- BeIn$_{2}$S$_{4}$ in No. 11: r2SCAN+rVV10 density 4.13 g/cm³, energy above competing phases 43 meV/atom, cohesive energy 3.93 eV/atom
- CsLaO$_{2}$ in No. 194: r2SCAN+rVV10 density 6.06 g/cm³, energy above competing phases -83 meV/atom, cohesive energy 5.55 eV/atom
- La$_{2}$NiI in No. 194: r2SCAN+rVV10 density 6.25 g/cm³, cohesive energy 4.52 eV/atom, states at Fermi level 0.79 per eV per atom
- marcasite-type OsAs$_{2}$: r2SCAN+rVV10 density 11.13 g/cm³, energy above competing phases -188 meV/atom, cohesive energy 5.20 eV/atom; vs measured: density 11.191 g/cm³ (loellingite)
- sodium cadmium phosphate in No. 43: r2SCAN+rVV10 density 3.02 g/cm³, energy above competing phases 342 meV/atom, cohesive energy 4.39 eV/atom
- Mg$_{4}$PdPt$_{4}$ in No. 139: r2SCAN density 11.76 g/cm³, cohesive energy 4.50 eV/atom, states at Fermi level 0.284 per eV per atom
- hexagonal Ir3ZnB2 in P6/mmm: r2SCAN density 14.45 g/cm³, energy above competing phases 191 meV/atom, cohesive energy 5.96 eV/atom, states at Fermi level 0.21 per eV per atom
- Sc$_{2}$CBr$_{2}$ in No. 164: optB86b-vdW density 4.39 g/cm³, energy above competing phases -39 meV/atom
- Na$_{3}$ErCl$_{6}$ in No. 165: r2SCAN+rVV10 density 3.01 g/cm³, energy above competing phases 6 meV/atom
- K$_{2}$CoIrS$_{4}$ in No. 12, non-spin-polarized: r2SCAN+rVV10 density 4.96 g/cm³, cohesive energy 4.18 eV/atom
- CaPd5 in Cmmm: r2SCAN density 9.71 g/cm³, energy above competing phases 47 meV/atom, cohesive energy 4.10 eV/atom, states at Fermi level 0.94 per eV per atom
- Th$_{2}$Au in No. 140: PBE density 13.03 g/cm³, energy above competing phases -10 meV/atom, cohesive energy 5.64 eV/atom, states at Fermi level 1.33 per eV per atom
- ZnSO4 in Pnma: r2SCAN+rVV10 density 3.98 g/cm³, energy above competing phases 5 meV/atom, cohesive energy 4.31 eV/atom; vs measured: density 3.883 g/cm³ (zinkosite, 298 K), cohesive energy 2389 kJ/mol (atomisation enthalpy at 298 K)
- TbBeCl$_{5}$ in No. 15: r2SCAN+rVV10 density 3.03 g/cm³, energy above competing phases 63 meV/atom
- PaPt$_{3}$Ge in No. 99: r2SCAN density 15.88 g/cm³, energy above competing phases 37 meV/atom, cohesive energy 6.33 eV/atom, states at Fermi level 0.53 per eV per atom
- Pt$_{2}$Ge in No. 62: r2SCAN density 16.38 g/cm³, energy above competing phases 76 meV/atom, cohesive energy 5.43 eV/atom, states at Fermi level 0.22 per eV per atom
- Ra$_{2}$Sc$_{2}$O$_{5}$ in No. 139, non-spin-polarized: r2SCAN density 6.78 g/cm³, cohesive energy 6.09 eV/atom
- orthorhombic TbNi2As2 in Pnma: r2SCAN density 8.43 g/cm³, energy above competing phases 23 meV/atom, states at Fermi level 0.52 per eV per atom
- HoNiC in No. 131: r2SCAN density 8.82 g/cm³, energy above competing phases -29 meV/atom, states at Fermi level 0.35 per eV per atom
- Ac$_{2}$Ru$_{2}$Al in No. 64: r2SCAN density 9.57 g/cm³, cohesive energy 4.97 eV/atom, states at Fermi level 0.545 per eV per atom
- magnesia in No. 194: r2SCAN density 3.56 g/cm³, cohesive energy 5.16 eV/atom; vs measured: MgO (Fm-3m): cohesive energy 1000 kJ/mol, or 5.182 eV per atom; MgO (magnesia, Fm-3m): density 3.58 g/cm³
- Mg$_{3}$HfB$_{4}$ in No. 187: r2SCAN density 4.76 g/cm³, energy above competing phases 40 meV/atom, cohesive energy 4.96 eV/atom, states at Fermi level 0.18 per eV per atom
- BaAuBi in No. 194: r2SCAN+rVV10 density 9.33 g/cm³, energy above competing phases -93 meV/atom, cohesive energy 3.78 eV/atom, states at Fermi level 0.04 per eV per atom
- SrSnAs$_{2}$ in No. 140: r2SCAN+rVV10 density 5.72 g/cm³, energy above competing phases 25 meV/atom, cohesive energy 3.63 eV/atom